With r2SCAN on r2SCAN+rVV10 geometries, we obtain for the reaction Nb-O + H2 → Nb-H + H-O of one molecule with one Nb-O bond in Nb₂O₅ in the amorphous state (scission of a representative 1.89 Å bond, with 7 O around the attacked niobium and 2 Nb subtending 139° at the leaving oxygen) (remark: the same calculation in r2SCAN+rVV10 missed its lab check on reaction energies; a learned potential made the glass; other bonds change too; the search is unsure in glasses with a metal; reducing the cations instead may be far more favourable; the attacked bond doesn't fully break) an overall reaction energy from the free gas molecule and guest-free glass to the product (negative if downhill) of 1.34 eV. Calculations on the reaction SiH3CH3* → CH3* + SiH3* on Si-terminated MnP-type RhSi(011) (axes b < a < c) precovered with 8.8 Cl per nm² (cell cross-section 1.58 nm^2) with r2SCAN+rVV10//rev-vdW-DF2 (remark: not checked against measurements; a pose with a barely broken bond is lower; an adsorbed state may be short-lived) yield a surface reaction energy ΔE, each adsorbate in its own cell of -0.59 eV. With ωB97M-V//r2SCAN+rVV10, we obtain for the ligand transfer F* + TiCl4 → Cl* + TiFCl3, which hands Cl to a top Al atom (originally bonded to 3 O and 3 F; already with 2 Cl in place of as many F) on F-terminated α-Al₂O₃(0001) (15.3 F/nm²) (1.37 nm^2 surface supercell) (remark: not checked against measurements; a state may be metastable) a net reaction energy including product desorption, relative to the separated reactants, for the lowest-energy surface form found of 1.09 eV. Calculations on the etch step (*N)2SiF2 + HF(g) + H2O(g) → (*N)SiF3 + *NH + H2O(g) (HF breaking the Si-N back bond, with H2O as the proton's relay; once the site has reacted with 1 HF) on a-Si₃N₄ with 4.3 NH₂/nm² and 4.3 NH/nm² (Si site, starting coordination 2 F (1.59, 1.60 Å) + 2 N (1.71, 1.73 Å), rupture of the 1.71 Å bond, lateral cell area 1.16 nm²) with rev-vdW-DF2//r2SCAN+rVV10 (remark: not checked against measurements; one patch of a glass that a learned potential made; one site of one small amorphous model; the surface is metastable, as it has a lower form) yield a reaction energy E_rxn (separated reactants to separated products, best of the sites sampled) of -1.33 eV. Calculations on the conversion of adsorbed CHCHCCHCHCHO and adsorbed oxygen into adsorbed CHCHCCHCHCO and adsorbed OH on Rh(100) with RPBE//rev-vdW-DF2 (remark: not checked against measurements) yield a surface reaction energy ΔE, each adsorbate in its own cell of -0.65 eV. With r2SCAN+rVV10, we obtain for the etch step F(g) → F (on the site's own Ge), with the surface's Si-Si and Ge-F parted, and Si-F formed (the first reaction of F• near the Ge-Si back bond of (*Si)GeF3; once the site has reacted with 2 F2; Ge in place of the reacting Si atom) on Si(100)-(2×1), with one F on each dimer atom (1.18 nm² cell) (remark: not checked against measurements) a reaction energy from the separated reactants to the product of -3.63 eV. Calculations on the reaction O-H* + O-SiCl3* → (O)2SiCl2* + HCl (later ligand exchange; following O-H* + SiCl4 → O-SiCl3* + HCl; the grafted Si is bonded to one O of the surface) on α-cristobalite SiO2(101) with 4.9 single silanols per nm² (1.63 nm² cell) with rev-vdW-DF2//r2SCAN+rVV10 (remark: not checked against measurements) yield a reaction energy including product desorption of 0.26 eV, a surface reaction energy excluding product desorption of -0.03 eV and an E_des (product) of 0.30 eV. With r2SCAN+rVV10//rev-vdW-DF2, we obtain for the reaction Ti(CH3)2Cp2* + H* → Ti(CH3)2(Cp)* + CpH* on Si-terminated TiSi(210) (axes b < c < a) (remark: this method puts whole depositions too far uphill) a surface reaction energy ΔE, each adsorbate in its own cell of -0.43 eV. With r2SCAN+rVV10//rev-vdW-DF2, we obtain for the dissociation of adsorbed SiH₃CH₃ into adsorbed CH₃ and SiH₃ on the Si-terminated Mo₃Si(110) surface precovered with 8.9 silicon atoms per nm² (cell cross-section 1.35 nm^2) (remark: not checked against measurements) a surface reaction energy ΔE, each adsorbate in its own cell of -1.23 eV. Calculations on the reaction Si3H8* → SiH3SiH2* + SiH3* on Ni-terminated δ-Ni2Si(100) (axes b < a < c) precovered with 2.9 CH2CHCH2 per nm² (cell cross-section 1.05 nm^2) with RPBE//rev-vdW-DF2 (remark: not checked against measurements; the layer rearranges into a higher form than its reference, and a lower one may exist; an adsorbate has partly split; it may split as it lands) yield a surface reaction energy ΔE, each adsorbate in its own cell of -0.72 eV. With RPBE//rev-vdW-DF2, we obtain for the elementary step SiH₄* → SiH₃* + H* on the Ni/Si-terminated NiSi(111) surface precovered by 0.6 iPr-dad nm⁻² (1.54 nm² cell, iPr-dad: 1,4-diisopropyl-1,4-diazabutadiene) (remark: not checked against measurements) a surface reaction energy ΔE, each adsorbate in its own cell of -1.17 eV. With r2SCAN+rVV10//rev-vdW-DF2, we obtain for the reaction AlH(CH3)Cl* → AlHCl* + CH3* on Al/Ru-terminated RuAl(110) (remark: this method puts whole depositions too far uphill; the slab's lower magnetic state isn't used) a surface reaction energy ΔE, each adsorbate in its own cell of -0.23 eV. With rev-vdW-DF2, we obtain for the reaction N2H4* → 2 NH2* on Ir(211) precovered with 1.8 CH2CHCH2 per nm² (1.09 nm² cell) (remark: not checked against measurements) a surface reaction energy ΔE, each adsorbate in its own cell of -2.49 eV. With r2SCAN+rVV10, we obtain for the reaction Si-C + CH3OH → Si-OCH3 + H-C of one molecule with one Si-C bond in H-free a-SiO_xC_y with 9 at.% C (cell composition Si₄₂C₁₀O₆₄) (scission of one typical 1.93 Å bond, first shell of attacked Si: 2 O + 2 C, of departing C: 4 Si, Si–C–Si angles involving this bond 109°, 113° and 117°) (remark: this method missed its lab check on reaction energies; the glass is a bond-switching model; other bonds change too) an overall reaction energy from the free gas molecule and guest-free glass to the product (negative if downhill) of -0.46 eV. Calculations on the reaction Te-O + H2O → Te-OH + H-O of one molecule with one Te-O bond in amorphous TeO2 (at one 1.88 Å bond picked for a low product, with the attacked Te bonded to 3 O, and the leaving O to 2 Te at an angle of 129° to the bond) with rev-vdW-DF2 on r2SCAN+rVV10 geometries (remark: the same calculation in r2SCAN+rVV10 missed its lab check on reaction energies; a learned potential made the glass; the molecule splits at another bond first; the attacked bond doesn't fully break) yield an overall reaction energy from the free gas molecule and guest-free glass to the product (negative if downhill) of -0.47 eV. Calculations on the dissociation step *Hf(NH₃)I₄ → *HfI₄ + *NH₃ on the (100) facet of HfN terminated by both Hf and N with RPBE//rev-vdW-DF2 (remark: this method puts whole depositions too far uphill) yield a surface reaction energy ΔE, each adsorbate in its own cell of -0.01 eV.